DFT results

With r2SCAN, we obtain for the (100) surface of Sc3MgAs4 (Pm-3m) a γ_surf of 0.66 J/m². Calculations on tetragonal Ti2Fe4SnSi(102) surface (P4/mmm) with r2SCAN (remark: may be polar) yield a γ_surf of 2.25 J/m². With r²SCAN+D4, we obtain for hexagonal Ta3MoS6(0001) surface (P6_322) a γ_surf of 1.11 J/m². Calculations on tetragonal silver indium telluride(101) surface (I-42d) with r²SCAN+rVV10 yield a γ_surf of 0.41 J/m². With r2SCAN, we obtain for orthorhombic Ta3WNi2(133) surface (Fmm2) (no spin) a γ_surf of 3.18 J/m². With r²SCAN+rVV10, we obtain for tetragonal CuBe2GaTe4(101) surface (I-42m) a γ_surf of 0.66 J/m². Calculations on triclinic Sc4Nb4F27(100) surface (P-1) with r2SCAN yield a γ_surf of 0.60 J/m². With r2SCAN, we obtain for trigonal MgCd8TeS8(2-1-11) surface (P-31m) (remark: perhaps lowered by a distortion) a γ_surf of 0.46 J/m². Calculations on triclinic Sr8Zn4Ta3SbO20F4(101) surface (P-1) with r²SCAN+rVV10 yield a γ_surf of 1.26 J/m². With r2SCAN, we obtain for the (103) surface of BaZn(CN2)2 (I-42d) (remark: may be polar) a γ_surf of 0.75 J/m². Calculations on monoclinic Mg5TeSe3S(101) surface (Cm) with r²SCAN+rVV10 yield a γ_surf of 0.52 J/m². With r²SCAN+rVV10, we obtain for trigonal Li10Ca2Te3Se4(01-12) surface (P-3m1) a γ_surf of 0.49 J/m². Calculations on rhombohedral MgAlSbSe(01-15) surface (R3m) with r²SCAN+rVV10 (remark: may be polar) yield a γ_surf of 0.88 J/m². With r2SCAN, we obtain for the (14-50) surface of Zr3Ir4 (R-3) a γ_surf of 1.83 J/m². With r2SCAN, we obtain for orthorhombic YPd(310) surface (Pnma) a γ_surf of 1.18 J/m². With r2SCAN, we obtain for the (111) surface of Mg2Cu (Fddd) a γ_surf of 1.09 J/m².